Q: What does r2SCAN give for Ag$_5$GeO$_4$ in P2$_1$/c, No. 14?
A: The ΔE(VB1–VB2) is 0.00 eV.

Q: What does r2SCAN give for MgNiIr in Imma, No. 74?
A: The Im ε$_{inter}$ at ħω = 3 eV is 9.8 and the Im ε$_{inter}$ at ħω = 5 eV is 6.2.

Q: What does r2SCAN give for SrPbBi$_2$TiNb$_2$O$_{12}$ in I4mm, No. 107?
A: The titanium electric field gradient (V$_{zz}$) is -0.72 ×10²¹ V/m², the η$_Q$(Ti) is 0.00, the modulus of the titanium nuclear quadrupole coupling e²Qq/h is 4.28 MHz and the position of the highest-frequency peak in the titanium NQR spectrum is 0.918 MHz.

Q: What does r2SCAN+rVV10 give for KNa$_2$BiCl$_6$ in R3, No. 146?
A: The hole eff. mass (ab plane) is 10 m₀ and the c-axis hole mass m$_h$,c is 17 m₀.